Formula  Space group  System  observed  Theory  Result
Ba₃Si₂As₄  C2/c  -  -  r2SCAN  B_0 41 GPa
Sr₃Ti₃O₈  C2/m  -  -  r2SCAN  B_0 150 GPa
Sc5SiTe4  R-3m  -  -  r²SCAN+rVV10  formation energy from the elements -1.27 eV per atom
Ca5(BO3)3F  Cm  -  -  r2SCAN  G 37 GPa; Young's modulus 97 GPa
Ba₂CdBr₆  P2₁/c  -  -  r2SCAN  ρ 4.72 g/cm³; formation energy with respect to competing phases 6 meV/atom; E_coh 3.51 eV per atom
Pd3Se2  Cmcm  -  -  r2SCAN  net magnetic moment μ 0.00 Bohr magnetons per atom
PbBi₂TeSe₃  P2₁/m  -  -  r²SCAN+rVV10  B_0 37 GPa
La6Ga11TaO28  C2  -  -  r2SCAN  G 43 GPa; Young's modulus 116 GPa
CrB-type NiB  -  (111) slab  -  RPBE  E_ad of N using RPBE -0.28 eV
delafossite CuScO₂  R3̄m  neutral O-site vacancy (VO), O-rich conditions  -  r2SCAN  ΔE_f 5.67 eV
zinc-blende InSb  F-43m  -  density 5.77 g/cm³ (300 K)  LDA  ρ 5.86 g/cm³; formation energy with respect to competing phases -83 meV/atom; electronic DOS g(E_F) 0.00 per eV per atom
Bi₂Ru₂O₇ pyrochlore  -  -  -  r2SCAN  degree of elongation of the equilibrium particle shape 1; flatness of the equilibrium crystal habit 1; average surface energy of the equilibrium crystal shape 0.952 J/m²; formation energy of a 5 nm nanoparticle -1.133 eV per atom; sphericity of the Wulff shape 0.96
CdPbSbAs  Cc  -  -  r²SCAN+rVV10  B_0 45 GPa
Al₂GeS  P4̄m2  -  -  r2SCAN  ρ 3.00 g/cm³; E_coh 3.98 eV per atom
In₃GaAl₈Sb₁₂  P1  (101) slab  -  r2SCAN  specific surface energy 0.55 J/m²
Ti₂PSe₂  R3̄m  -  -  rev-vdW-DF2  ρ 5.01 g/cm³; formation energy with respect to competing phases 6 meV/atom; electronic DOS g(E_F) 0.43 per eV per atom
CsBiS₂  R3̄m  -  -  r²SCAN+rVV10  B_0 43 GPa
Sr₃CaO₄  Pm3̄m  -  -  r2SCAN  pressure coefficient of the highest zone-center phonon frequency 2.97 cm⁻¹ per GPa; mode Grüneisen parameter γ_i for the highest zone-centre optical mode 0.84; minimum Grüneisen parameter of zone-center modes above 50 cm⁻¹ -0.07; bulk modulus under hydrostatic pressure 98 GPa; maximum phonon frequency ω_max at the Gamma point (no NAC) 348 1/cm
Sr₃Be₂O₅  P2₁/c  -  -  r²SCAN+rVV10  conduction-band density of states effective mass 0.47 m_0; hole DOS mass 2.84 m_0; minimum CB to CB+1 separation ΔE_min around the CBM 0.53 eV; smallest principal value of the conduction-band effective mass tensor 0.35 m_0; m*_e along the heaviest axis 0.61 m_0; absolute CBM offset between spin channels 0.00 eV
Sc₂SbS  Pnma  -  -  r2SCAN  G 52 GPa; Young's modulus 130 GPa
NdMgGa  P6̄2m  (0001) slab  -  the study of adsorption in HSE06 (starting from r²SCAN's structures)  E_ads(Cl) from HSE06 -3.405 eV
Ba2TaN3  C2/c  -  -  r²SCAN+rVV10  ρ 6.91 g/cm³; formation energy with respect to competing phases -259 meV/atom; E_coh 5.90 eV per atom
Ca2BeSi2O7  P-421m  -  density 3.03 g/cm³ (gugiaite)  r²SCAN+rVV10  ρ 3.15 g/cm³; formation energy with respect to competing phases -17 meV/atom; E_coh 6.44 eV per atom
P₄S₆  P2₁/c  -  -  r²SCAN+rVV10  G 8 GPa; Young's modulus 20 GPa
Y₂Zn₃Si  Pmc2₁  -  -  r2SCAN  G 59 GPa; Young's modulus 143 GPa
Y2ZnSe4  Fd-3m  -  -  HSE06  computed band gap 1.06 eV
CuBe₂GaS₄  I4̄2m  -  -  HSE06  computed direct band gap 3.57 eV; computed band gap with SOC 3.40 eV
ReNi  Pm3̄m  -  -  r2SCAN  formation energy from the elements 0.35 eV per atom
Ge₄Se₉  Pca2₁  (010) slab  -  the study of adsorption in HSE06 (starting from r²SCAN+rVV10's structures)  energy of adsorption of CO from the Heyd–Scuseria–Ernzerhof (HSE06) functional -0.18 eV
Ba₆Ca₂Ru₃TaO₁₈  P3m1  -  -  r2SCAN  ρ 6.21 g/cm³; formation energy with respect to competing phases 10 meV/atom; E_coh 5.75 eV per atom
Ni3Al15Ge4  Im-3m  -  -  r2SCAN  ρ 3.94 g/cm³; formation energy with respect to competing phases 15 meV/atom; E_coh 4.00 eV per atom; electronic DOS g(E_F) 0.22 per eV per atom
La2ThO4Te  P4/mmm  -  -  r2SCAN  net magnetic moment μ 0.00 Bohr magnetons per atom